DFT results

r2SCAN gives Li3Ti3Ir3SnSi2 [Imm2, No. 44] (+2.25% biaxial strain in the (100) plane, other dimensions held) a strain-induced change in total energy of 17.01 meV/atom and a mean in-plane stress (negative in compression) of 8.182 GPa.
r2SCAN+D4 predicts that delafossite CuAlO2 [R-3m] (+1.6% uniaxial strain along [11-20], other dimensions held) has a strain-induced change in total energy of 2.458 meV/atom and a tension-positive uniaxial stress of 4.926 GPa.
r2SCAN predicts that Cd3ZnSe3Te [Cm, No. 8] (-0.75% uniaxial strain along [100]) has a strain-induced change in total energy of 0.244 meV/atom and a tension-positive uniaxial stress of -0.364 GPa.
MACE-MPA-0+D3(BJ) (machine-learned potential) predicts that ordered Sn0.5Ge0.5O2 [I-4m2, No. 119] (-1.6% biaxial strain in the (001) plane) has a strain-induced change in total energy of 4.662 meV/atom and a mean in-plane stress (negative in compression) of -3.788 GPa.
vdW-DF2 predicts that SrZrN2 [R-3m, No. 166] (+1.2% biaxial strain in the (0001) plane) has a strain-induced change in total energy of 4.560 meV/atom and a mean in-plane stress (negative in compression) of 3.791 GPa.
PBEsol predicts that TaNO [I41md, No. 109] (+1.5% biaxial strain in the (001) plane, other dimensions held) has a strain-induced change in total energy of 10.68 meV/atom and a mean in-plane stress (negative in compression) of 8.477 GPa.
r2SCAN gives magnesium nitride [P63/mmc, No. 194] (-2.25% biaxial strain in the (0001) plane) a strain-induced change in total energy of 12.42 meV/atom and a mean in-plane stress (negative in compression) of -7.405 GPa.
LDA gives B20 cobalt monosilicide [P213, No. 198] (-1.2% uniaxial strain along [110]) a strain-induced change in total energy of 1.632 meV/atom and a tension-positive uniaxial stress of -4.223 GPa.